the aqueous equilibrium [Ti(H3SiO4)(OH)(H2O)4]²⁺ ⇌ [Ti(H3SiO4)(OH)2(H2O)3]⁺ + H⁺ (ligand, in any protonation state: silicate) was studied in PBE0-D3(BJ)/SMD//B3LYP-D4 with no outer waters and a literature proton hydration energy (remark: the same calculation in ωB97M-V/SMD missed its lab check; the method's mean absolute error on like measurements is 4.1 log units), where its ionisation constant pKa at 25 °C equals -5.2.
the aqueous equilibrium [ZnF3(H2O)2]⁻ ⇌ [ZnF3(OH)]²⁻ + H2O + H⁺ was studied in ωB97M-V/C-PCM//B3LYP-D4 with no outer waters and a literature proton hydration energy (remark: the same calculation in ωB97M-V/SMD missed its lab check), where its ionisation constant pKa at 25 °C equals 11.4.
the aqueous-phase deprotonation [Cr(C6H5N3)(H2O)5]³⁺ → [Cr(C6H5N3)(OH)(H2O)4]²⁺ + H⁺ (ligand, in any protonation state: benzotriazole) was studied in ωB97M-V/SMD//B3LYP-D4 with 12 explicit outer waters (remark: this method missed its lab check; the method's mean absolute error on like measurements is 1.6 log units), where its ionisation constant pKa at 25 °C equals 3.0 and its standard Gibbs free energy of reaction at 25 °C equals 17.1 kJ/mol.
Within ωB97M-V/SMD//B3LYP-D4 with 12 explicit outer waters, the aqueous equilibrium [MoO2(C6H6O7)(OH)]⁻ ⇌ [MoO2(C6H5O7)(OH)]²⁻ + H⁺ (ligand, in any protonation state: citrate) (remark: this method missed its lab check; the method's mean absolute error on like measurements is 1.6 log units) is found to have an ionisation constant pKa at 25 °C of 4.4 and a standard Gibbs free energy of reaction at 25 °C of 24.8 kJ/mol.
Within r2SCAN-D4/SMD//B3LYP-D4 with no outer waters and a literature proton hydration energy, the reaction [Al(C4H5O6)(H2O)4]²⁺ ⇌ [Al(C4H4O6)(H2O)4]⁺ + H⁺ in aqueous solution (ligand, in any protonation state: L-tartrate) (remark: the same calculation in ωB97M-V/SMD missed its lab check; the method's mean absolute error on like measurements is 4.0 log units) is found to have an ionisation constant pKa at 25 °C of -4.9.
Within PBE0-D3(BJ)/SMD//B3LYP-D4 with 12 explicit outer waters, the aqueous equilibrium [TiOCl2(H2O)3] ⇌ [TiOCl2(OH)(H2O)2]⁻ + H⁺ (remark: the same calculation in ωB97M-V/SMD missed its lab check; the method's mean absolute error on like measurements is 2.2 log units) is found to have an ionisation constant pKa at 25 °C of 4.2.
Within r2SCAN-D4/SMD//B3LYP-D4 with no outer waters and a literature proton hydration energy, the reaction [Co(C2H6O7P2)(H2O)4](aq) ⇌ [Co(C2H5O7P2)(H2O)4]⁻(aq) + H⁺(aq) (ligand, in any protonation state: 1-hydroxyethane-1,1-diphosphonate) (remark: the same calculation in ωB97M-V/SMD missed its lab check; the method's mean absolute error on like measurements is 4.0 log units) is found to have an ionisation constant pKa at 25 °C of 5.0.
Within ωB97M-V/SMD//B3LYP-D4 with no outer waters and a literature proton hydration energy, the aqueous equilibrium [Cu(SO4)(H2O)3]⁻ ⇌ [Cu(SO4)(OH)]²⁻ + 2 H2O + H⁺ (ligand, in any protonation state: sulfate) (remark: this method missed its lab check; the method's mean absolute error on like measurements is 4.1 log units) is found to have an ionisation constant pKa at 25 °C of 6.6 and a standard Gibbs free energy of reaction at 25 °C of 37.8 kJ/mol.
Within ωB97M-V/SMD//B3LYP-D4 with 12 explicit outer waters, the aqueous equilibrium C6H6O ⇌ C6H5O⁻ + H⁺ (ligand, in any protonation state: phenolate) (remark: the method's mean absolute error on like measurements is 1.1 log units) is found to have an ionisation constant pKa at 25 °C of 8.8 and a standard Gibbs free energy of reaction at 25 °C of 50.3 kJ/mol.
Within ωB97M-V/SMD//B3LYP-D4 with no outer waters and a literature proton hydration energy, the dissociation of [Pt(OH)5(H2O)]⁻ into [Pt(OH)6]²⁻ and H⁺ in water (remark: this method missed its lab check; the method's mean absolute error on like measurements is 4.1 log units) is found to have an ionisation constant pKa at 25 °C of 7.5 and a standard Gibbs free energy of reaction at 25 °C of 42.8 kJ/mol.
Within r2SCAN-D4/SMD//B3LYP-D4 with 12 explicit outer waters, the ionization of neutral VO2Cl(H2O)3 in water yielding the VO2Cl(OH)⁻ anion, H⁺ and 2 H2O (remark: the same calculation in ωB97M-V/SMD missed its lab check; the method's mean absolute error on like measurements is 2.6 log units) is found to have an ionisation constant pKa at 25 °C of -4.5.
the aqueous equilibrium [Mn(NH3)3(H2O)3]²⁺ ⇌ [Mn(NH3)3(OH)(H2O)]⁺ + H2O + H⁺ was studied in r2SCAN-D4/SMD//B3LYP-D4 with 12 explicit outer waters (remark: the same calculation in ωB97M-V/SMD missed its lab check; the method's mean absolute error on like measurements is 2.6 log units), where its ionisation constant pKa at 25 °C equals 7.3.